DFT results

r²SCAN gives Al on C's site next to Sn on C's site in C in Fd-3m (charge +1) (remark: such values missed their lab check; one k-point can split like atoms by about 0.3 eV) a mean initial-state C 1s binding energy shift of 3 atoms at 1.8 Å from the defect centre, relative to the pristine crystal of -0.13 eV, an initial-state C 1s core-level binding energy shift relative to the pristine crystal, averaged over 2 atoms at 2.6 Å from the defect center (lower value of 2 inequivalent site types at that distance) of 0.74 eV, an average initial-state C 1s core-level shift (CLS, binding-energy scale) from pristine bulk for 3 atoms in the shell 2.6 Å from the defect center, higher in value of the shell's 2 environments of 2.17 eV, a mean initial-state C 1s binding energy shift of 3 atoms at 2.7 Å from the defect centre, relative to the pristine crystal of -0.86 eV, a mean initial-state C 1s binding energy shift of 3 atoms at 3.0 Å from the defect centre, relative to the pristine crystal of 1.96 eV and a mean initial-state C 1s binding energy shift of 2 atoms at 4.4 Å from the defect centre, relative to the pristine crystal of 1.06 eV.

r²SCAN gives a Ge-for-Si substitution complexed with a vanadium-for-Si substitution in 4H-silicon carbide (4H polytype, charge state +1, first Si site: 4 C neighbours at 1.89–1.90 Å, second Si site: 4 C neighbours at 1.88–1.89 Å) (remark: such values missed their lab check) a defect-induced change in the 1s binding energy of one carbon atom 1.2 Å from the center of the defect (initial-state model, relative to the perfect crystal) of 0.87 eV, an initial-state C 1s core-level binding energy shift relative to the pristine crystal, averaged over 2 atoms at 2.5 Å from the defect center (lower value of 2 inequivalent site types at that distance) of 0.51 eV, an average initial-state C 1s core-level shift (CLS, binding-energy scale) from pristine bulk for 2 atoms in the shell 2.5 Å from the defect center, higher in value of the shell's 2 environments of 0.68 eV, a defect-induced change in the 2p binding energy of one silicon atom 2.7 Å from the center of the defect (initial-state model, relative to the perfect crystal) of 0.44 eV, a defect-induced change in the 1s binding energy of one carbon atom 3.3 Å from the center of the defect (initial-state model, relative to the perfect crystal) of 0.67 eV and a defect-induced change in the 1s binding energy of one carbon atom 3.4 Å from the center of the defect (initial-state model, relative to the perfect crystal) of 0.53 eV.